1. NiCN<sub>2</sub> [R-3m]: r2SCAN+rVV10 largest atomic moment 1.49 μB, magnetisation 0.00 T, lead of parallel spins over the best other order -122 meV per magnetic atom
2. cesium silver fluoride (Cs<sub>2</sub>AgF<sub>6</sub>) [Cmc2<sub>1</sub>]: r2SCAN (remark: the magnetic order is undecided) largest atomic moment 0.37 μB, magnetisation 0.07 T, lead of parallel spins over the best other order 0.0 meV per magnetic atom
3. ScCrFeSi2 [P4/nmm]: r2SCAN largest atomic moment 2.61 μB, magnetisation 0.00 T, size of the spin polarisation at Fermi level 0.0 %, lead of parallel spins over the best other order -108 meV per magnetic atom
4. BiPuTe [I4/mmm]: r2SCAN+rVV10 largest atomic moment 5.07 μB, magnetisation 0.00 T, size of the spin polarisation at Fermi level 0.0 %, lead of parallel spins over the best other order -26 meV per magnetic atom
5. Rb6Pb2EuTe6 [R-3]: PBE largest atomic moment 6.83 μB, magnetisation 0.11 T, size of the spin polarisation at Fermi level 80 %, lead of parallel spins over the best other order 0.0 meV per magnetic atom
6. HfFeIr<sub>2</sub> intermetallic [Fm-3m]: r2SCAN largest atomic moment 3.43 μB, magnetisation 0.85 T, size of the spin polarisation at Fermi level 23 %, lead of parallel spins over the best other order 31 meV per magnetic atom
7. Mn2CuGe [P4/nmm]: r2SCAN+rVV10 largest atomic moment 3.72 μB, magnetisation 0.26 T, size of the spin polarisation at Fermi level 23 %, lead of parallel spins over the best other order -76 meV per magnetic atom
8. MnSe2 [Pnnm]: r2SCAN+rVV10 largest atomic moment 4.27 μB, magnetisation 0.00 T, lead of parallel spins over the best other order -40 meV per magnetic atom; vs experiment: MnSe2 (P-3m1): saturation moment per atom 1.3 μB (monolayer, film, approximate, MBE-grown on GaSe-seeded GaAs); MnSe2 (cubic, Pa-3): ordered moment 5 μB (for Mn, 4.2 K)
9. CuNiO(SO<sub>4</sub>) [P-1]: r2SCAN+U largest atomic moment 1.69 μB, magnetisation 0.12 T
10. iron selenide (Fe<sub>5</sub>Se<sub>6</sub>) [Pmm2]: r2SCAN largest atomic moment 3.22 μB, magnetisation 0.00 T, lead of parallel spins over the best other order -357 meV per magnetic atom
11. GdRuGa<sub>3</sub> intermetallic [Pm-3m]: r2SCAN largest atomic moment 7.08 μB, size of the spin polarisation at Fermi level 5 %, lead of parallel spins over the best other order -11 meV per magnetic atom
12. CrClF<sub>2</sub> [I4<sub>1</sub>/amd]: r2SCAN+U largest atomic moment 2.40 μB, magnetisation 0.00 T, lead of parallel spins over the best other order -20 meV per magnetic atom